Simulation summary

Q: What does ωB97M-V/SMD//B3LYP-D4 give for the attack of HF2⁻, accompanied by NH4⁺, that cleaves the Si–O bond of Si(OSiH3)2(OH)-OH (a molecular model of SiO2) in water (3 additional explicit water molecules, 1 M preassociated etchant, associative pathway) (remark: this method missed its lab check)?
A: The gas-phase electronic term ΔE‡_gas of the Gibbs energy of activation at 25 °C is -12.1 kJ mol⁻¹, the contribution of implicit solvation to the free energy of activation at 25 °C is 5.1 kJ mol⁻¹, the zero-point correction to the Gibbs free energy barrier at 25 °C is 7.2 kJ mol⁻¹, the thermal enthalpy component of the free energy barrier at 25 °C is -2.6 kJ mol⁻¹ and the entropic contribution (−TΔS‡) to the Gibbs free energy of activation at 25 °C is 60.5 kJ mol⁻¹.

Q: What does PBE0-D3(BJ)/SMD//B3LYP-D4 give for the aqueous cleavage of the Ti-O bond of Ti(OH)3-OTi(OH)3 (a cluster model of TiO2) by H3PO4 (no further explicit waters, etchant at 1 mol/L, a path on which the metal first binds the new group) (remark: this method missed its lab check; includes the metal's uptake of water; the metal may hold too few waters; forms with a further bridge, which can be much lower, were left out)?
A: The Gibbs energy change ΔG for forming the prereaction complex from the separated reactants at 25 °C is -23.2 kJ mol⁻¹, the first transition-state free energy referenced to the reactants at infinite separation (titanium–oxygen bond formation, 25 °C) is -12.2 kJ mol⁻¹, the Gibbs energy change at 25 °C from the separated reactants to the first intermediate (bond uncleaved, metal bearing a new group other than water) is -44.7 kJ mol⁻¹, the ΔG‡(TS2) with respect to the separated reactants for Ti–O bond formation at 25 °C is -23.8 kJ mol⁻¹, the second-intermediate free energy referenced to the free reactants (bond not yet broken, entering group other than water bonded to the metal, 25 °C) is -37.6 kJ mol⁻¹ and the Gibbs free energy of TS3 (Ti-O bond cleavage) relative to the separated reactants at 25 °C is 16.1 kJ mol⁻¹.

Task: estimate the rev-vdW-DF2 result for Rh(acac)(cod) adsorbed on Rh(211) precovered with 1.1 acac per nm² (1.78 nm² cell, acac: acetylacetonate, cod: 1,5-cyclooctadiene) (remark: this method missed its lab check on clean surfaces).
Answer: E_ads (negative if bound) -3.48 eV and change in adsorption energy relative to the clean surface (positive = weaker binding) 0.03 eV

Q: What does LAK with a full core hole on r2SCAN geometries give for an O atom (neighbours Zn at 2.10 Å (which has 4 O), In at 2.19 Å (5 O), Zn at 2.21 Å (5 O), In at 2.30 Å (6 O); 2.35 Å from the defect) at an O vacancy (charge +2; the missing O was bonded to 2 In and 2 Zn; nearest metals Zn at 2.1 Å, In at 2.3 Å, Zn at 2.5 Å, In at 3.0 Å and In at 3.6 Å) in non-crystalline In-Zn oxide of metal composition In:Zn = 1:1 (broadening width 1 eV, energies corrected to reproduce the experimental peak in ZnO) (remark: not checked against measurements; a learned potential made the glass; includes a lasting rearrangement of the glass)?
A: The σ_peak (O K-edge absorption, 1st of 2 peaks) is 1.18 Mb and the O K-edge XAS intensity at the top of peak 2 of 2 (as a cross section) is 0.63 Mb.